{"compound": "CuGa4Ni3Y2", "space_group": "P-4m2", "method": "DFT (r2SCAN)", "C_abs/V of a small sphere in water (400–700 nm) [μm²/μm³]": 25, "C_abs/V of a small sphere in water (700–1350 nm) [μm²/μm³]": 5.6}
{"compound": "Fr3KPo2", "space_group": "P-4m2", "method": "r2SCAN+rVV10 shifted to the HSE06 gap", "calculated blueshift of the absorption onset from the bandgap [eV]": 0.58, "E_onset (direct absorption, α = 10/μm) [eV]": 2.95, "direct absorption coefficient at 589 nm [per μm]": 0.074, "theoretical maximum power conversion efficiency of a 0.5 μm thick solar cell from direct absorption [%]": 13.1}
{"compound": "FrSbTe3Zn", "space_group": "Cmcm", "method": "r2SCAN+rVV10", "volume per atom [Å³ per atom]": 36.0}
{"compound": "Al3Hf2", "space_group": "P4/m", "method": "DFT (r2SCAN)", "average net Bader charge per Hf atom [e]": 0.69, "average net Bader charge per Al atom [e]": -0.46}
{"compound": "monoclinic sodium nickel oxide", "method": "r2SCAN+U", "conduction-band density-of-states effective mass [m_e]": 4.0, "effective density of states in the conduction band at 300 K [cm^-3]": 2e+20, "spacing of the two lowest conduction bands in the spin channel of the CBM [eV]": 1.53, "hole effective mass mh* [m_e]": 2.3, "mdh* [m_e]": 4.1, "effective DOS Nv (T = 300 K) [cm^-3]": 2.1e+20}
{"compound": "Gd4O19Ru6", "space_group": "I23", "method": "DFT (r2SCAN)", "μ_Gd [Bohr magnetons]": 6.91, "μ_Ru [Bohr magnetons]": 0.78}
{"compound": "ZrFeAl5", "space_group": "P4/mmm", "method": "DFT (r2SCAN)", "Zr 4d electron count per atom (filled states)": 3.5, "EF-referenced center of mass of the occupied Zr 4d partial DOS [eV]": -2.67, "Fe 3d electron count per atom (filled states)": 7.2, "EF-referenced center of mass of the occupied Fe 3d partial DOS [eV]": -1.99, "Al 3p electron count per atom (filled states)": 2.1, "EF-referenced center of mass of the occupied Al 3p partial DOS [eV]": -3.76}
{"compound": "Ni3PdY4", "space_group": "Pm", "method": "DFT (r2SCAN)", "second-order elastic constant C46 [GPa]": 1.1}
{"compound": "IrSiY", "space_group": "P4/nmm", "method": "DFT (r2SCAN)", "electric field gradient (EFG) Vzz at yttrium nuclei [×10²¹ V/m²]": -3.94, "ηQ(Y)": 0.00, "electric field gradient (EFG) Vzz at silicon nuclei [×10²¹ V/m²]": -1.09, "ηQ(Si)": 0.00}
{"compound": "K2ZnZr2F12·6H2O", "space_group": "P21/c", "method": "DFT (r2SCAN)", "magnitude of e²qQ/h at the Zn site [MHz]": 5.20, "highest NQR transition frequency for Zn [MHz]": 1.38, "electric field gradient (EFG) Vzz at zirconium nuclei [×10²¹ V/m²]": 5.90, "ηQ(Zr)": 0.86, "magnitude of e²qQ/h at the Zr site [MHz]": 25.1, "highest NQR transition frequency for Zr [MHz]": 6.80}
{"compound": "Rb2NiF6", "space_group": "Fm-3m", "method": "GW (G0W0@r2SCAN)", "calculated E_gap [eV]": 6.04}
{"compound": "C6H18Cl3InO3S3", "space_group": "P-1", "method": "r2SCAN+rVV10 shifted to the HSE06 gap", "principal refractive index at 589 nm (25° from a)": 1.65, "refractive index at 589 nm for light polarized at 18° to b": 1.71, "refractive index at 589 nm at 38° to the c axis": 1.72}
{"compound": "AgSiY", "space_group": "Pnma", "method": "DFT (r2SCAN)", "first-neighbor distance r(Ag–Si) [Å]": 2.64, "first-neighbor distance r(Y–Si) [Å]": 2.95}
{"compound": "hafnium tin carbide (Hf2SnC)", "space_group": "R-3m", "method": "DFT (r2SCAN)", "Hf 5d partial density of states at the Fermi level per eV per Hf atom": 0.59, "Sn 5s partial density of states at the Fermi level per eV per Sn atom": 0.057, "Sn 5p partial density of states at the Fermi level per eV per Sn atom": 0.31, "C 2p partial density of states at the Fermi level per eV per C atom": 0.085}
{"compound": "CaS3Sn2", "space_group": "P21/m", "method": "DFT (r2SCAN)", "E_above_hull [meV atom⁻¹]": 66, "atomisation energy per atom [eV atom⁻¹]": 3.99, "mass density [g/cc]": 4.12, "formation energy per atom including spin-orbit coupling [eV atom⁻¹]": -1.072}
{"compound": "AgCl8Mn2", "space_group": "P-1", "method": "r2SCAN+U+rVV10 shifted to the HSE06 gap", "calculated blueshift of the absorption onset from the bandgap [eV]": 0.02, "E_onset (direct absorption, α = 10/μm) [eV]": 1.48, "direct absorption coefficient at 589 nm [per μm]": 19, "theoretical maximum power conversion efficiency of a 0.5 μm thick solar cell from direct absorption [%]": 31.3}
{"compound": "Cr11NiS16", "space_group": "P-1", "method": "DFT (r2SCAN)", "volume dependence of the magnetic moment, ∂ln m/∂ln V": 0.47, "bulk modulus B [GPa]": 80.0}
{"compound": "K3MoO7P", "space_group": "C2/m", "method": "hybrid DFT (HSE06)", "calculated E_gap [eV]": 4.90}
{"compound": "Ba6Cl3N2Rh", "space_group": "C2/m", "method": "r2SCAN+rVV10", "average electron effective mass [m_e]": 1.90}
{"compound": "CaCu2In3", "space_group": "Cmcm", "method": "DFT (r2SCAN)", "real part of the dielectric constant at a wavelength of 633 nm": -7.0, "imaginary part of the relative permittivity at 633 nm": 37}
{"compound": "GaO6Sr2W", "space_group": "P21/c", "method": "r2SCAN+U shifted to the HSE06 gap", "refractive index extrapolated to infinite wavelength": 2.17, "electronic contribution to the dielectric constant": 4.69, "index of refraction at 589 nm": 1.73, "birefringence Δn at long wavelengths": 0.010, "589 nm birefringence": 0.381, "E_onset (direct absorption, α = 1/μm) [eV]": 1.76}
{"compound": "AuRhTi2", "space_group": "P4/mmm", "method": "DFT (r2SCAN)", "volume per atom [Å³ per atom]": 15.8}
{"compound": "AsP2Sc6Te3", "space_group": "C2/m", "method": "DFT (r2SCAN)", "Sc 3d partial density of states at the Fermi level per eV per Sc atom": 0.80, "As 4s partial density of states at the Fermi level per eV per As atom": 0.004, "As 4p partial density of states at the Fermi level per eV per As atom": 0.066, "P 3p partial density of states at the Fermi level per eV per P atom": 0.046, "Te 5s partial density of states at the Fermi level per eV per Te atom": 0.004, "Te 5p partial density of states at the Fermi level per eV per Te atom": 0.081}
{"compound": "USe2Cl", "space_group": "Cmcm", "method": "r2SCAN+rVV10", "U 6d partial density of states at the Fermi level per eV per U atom": 0.064, "U 5f partial density of states at the Fermi level per eV per U atom": 0.87, "Se 4p partial density of states at the Fermi level per eV per Se atom": 0.21, "Cl 3p partial density of states at the Fermi level per eV per Cl atom": 0.032}